First-principles data

formula; space group; functional; remark; energy of mixing from CdO and BaO in the Fm-3m structure [meV/atom]
Ba3CdO4; Pm-3m; DFT-PBEsol; doubtful: the cell and its end members may not have kept one structure; 110.6